[TPSS] cubic Ni6Zn2C (space group Fm-3m), substitutional Ag impurity at the Zn site (Ag_Zn), 1 out of 8 (remark: doubtful): density of states within about 0.4 eV of the Fermi energy = 0.632 states/eV per atom
[PBEsol] Hf4GeSi (space group I422), (100) surface, 9.8 Å film: work function = 3.15 eV
[HSE12s] orthorhombic Ca2LaIr(100) (space group Pnma), film 11.3 angstroms in thickness (remark: doubtful: it includes the strain energy of another functional's geometry): γ_surf = 0.82 J m-2
[rVV10] triclinic Bi3SbP4S4 (space group P1): m_e* = 0.20 m_e
[HSE06] Ba2ZnGa4Ge3 (space group P-4m2), neutral Ga vacancy (site 2 of 3), 30-atom cell, from the pure elements (remark: doubtful: it includes the strain energy of another functional's geometry): ΔE_f = 0.16 eV
[r2SCAN+D3(BJ)] monoclinic ordered W0.2Mo0.8Se2 (space group Cm), atomically thin sheet, number of layers: 1: m_e* = 0.48 m_e
[r²SCAN] orthorhombic MgRuNiGa (space group Pmmm), neutral H interstitial defect (H_i), 32-atom host supercell: density of states within about 0.4 eV of the Fermi energy = 0.440 states/eV per atom
[r²SCAN] Ti3Pd (space group Pm-3n), Ta substituting for Ti, 1 in 24: density of states within about 0.4 eV of the Fermi energy = 1.194 states/eV per atom
[r²SCAN] cubic TaTcIrAl(110) (space group F-43m), film 10.9 angstroms in thickness: mean NN distance = 2.621 Å, geometric slab thickness excluding atomic radii = 8.966 Å, minimum distance between any two atoms = 2.562 Å
[SOGGA] orthorhombic In2AlN2As(100) (space group Imm2), film 7.3 angstroms in thickness: CBM depth below vacuum = 4.38 eV
[r²SCAN] orthorhombic Sr2CuO3 (space group Immm), substitutional P impurity at the Cu site (P_Cu), 1 out of 5: density of states within about 0.4 eV of the Fermi energy = 0.113 states/eV per atom
[rev-vdW-DF2] TaMoS2Te2, substitutional Nb impurity at the Ta site (Nb_Ta) in a sheet, 1 out of 6: density of states within about 0.4 eV of the Fermi energy = 0.627 states/eV per atom
[r²SCAN] orthorhombic Cs2MgPbAsP (space group Pmm2): density ρ = 4.912 g/cc, mean NN distance = 3.132 Å, mean interatomic distance between phosphorus and its 4 nearest neighbouring atoms = 2.802 Å, mean interatomic distance between arsenic and its 4 nearest neighbouring atoms = 2.909 Å
[rev-vdW-DF2] BaMgS2 (space group Pnma), (001) surface, 13.8 Å film (remark: doubtful: the cell's symmetry or starting geometry may have kept it from a lower structure): ionisation energy = 5.80 eV
[PBEsol] monoclinic Ba4Sr2N3H3 (space group C2/m): K_0 = 37 GPa
[r²SCAN] thortveitite (Sc2Si2O7) (space group C2/m), H substituting for O (site 3 of 3), 1 in 21: unit-cell parameter a = 6.607 Å, cell length b = 8.470 Å, lattice constant c = 4.699 Å, mean shortest interatomic distance from the doping site = 1.501 Å, per-atom volume change ΔV/V_0 = 1.196 %
[HSE06] Sc6Cu5Zn (space group Cmmm): density of states within about 0.4 eV of the Fermi energy = 0.545 states/eV per atom
[vdW-DF3-opt1] tetragonal Sn2Si3C2Ge3(100) (space group I-4m2), film 3.7 angstroms in thickness (remark: doubtful: it includes the strain energy of another functional's geometry): γ_surf = 0.89 J m-2
[HSE06] BaSrGe3 (space group C2/c), Al substituting for Ge (site 2 of 3), 1 in 18: density of states within about 0.4 eV of the Fermi energy = 0.349 states/eV per atom
[PBEsol] Sn2GeSi (space group P-3m1): density of states within about 0.2 eV of the Fermi energy = 0.277 states/eV per atom, polycrystalline shear modulus in the Voigt-Reuss-Hill approximation = 21.93 GPa, VRH Young's modulus = 57.71 GPa, C11 = 74.19 GPa, C12 = 41.27 GPa, C13 = 32.27 GPa
[mBEEF] monoclinic MoAl4 (space group Cm): density of states within about 0.4 eV of the Fermi energy = 0.335 states/eV per atom
[MS-PBEl] monoclinic Cs7RbAs2I2 (space group Pm) (remark: doubtful: it includes the strain energy of another functional's geometry): excess enthalpy over a mechanical mixture of R-3m Cs4AsI and R-3m Rb4AsI = -1.693 meV per atom
[HSE06] monoclinic Hf6NbC4N3 (space group Cm), neutral vacant N site (Vac_N) (site 2 of 3), 42-atom host supercell: density of states within about 0.4 eV of the Fermi energy = 0.158 states/eV per atom
[HSEsol] tetragonal CoPtNi2(110) (space group P4mm), film 3.7 angstroms in thickness (remark: doubtful: it includes the strain energy of another functional's geometry): γ_surf = 2.04 J m-2
[PET-OMat-S (machine-learned potential)] monoclinic Zr4Pt4SiGe3 (space group Pm): K_0 = 168 GPa
[optB88-vdW] monoclinic TaNi5(100) (space group C2/m), film 7.6 angstroms in thickness (remark: doubtful): work function = 4.50 eV
[rev-vdW-DF2] monoclinic ordered In0.5Ga0.5S (space group C2/m): mean atomic volume = 24.2 Å^3/atom
[vdW-DF] trigonal Hf5Mo5Ge6 (space group P321), substitutional Bi impurity at the Ge site (Bi_Ge) (next to 2 Ge, 5 Hf and 4 Mo), 1 out of 12 (remark: doubtful: the average over energy may be far from the value at the Fermi level itself, and can even change the other way): density of states within about 0.4 eV of the Fermi energy = 0.680 states/eV per atom
[HISS] orthorhombic WSnS4 (space group Pmmn), atomically thin sheet, number of layers: 2: density of states within about 0.2 eV of the Fermi energy = 0.178 states/eV per atom
[HSE06] MgPtIn (space group F-43m), (110) surface, 8.9 Å film: work function = 4.01 eV
[HSEsol] BaMgAu (space group P4/nmm), (100) surface, 13.4 Å film: work function = 2.86 eV
[HSE06] monoclinic LiSbS (space group P21/m), substitutional Bi impurity at the S site (Bi_S), 1 out of 8: calculated highest occupied to lowest unoccupied eigenvalue gap = 0.176 eV, cell spin magnetic moment = 1 μB, largest on-site spin moment = 0.333 μB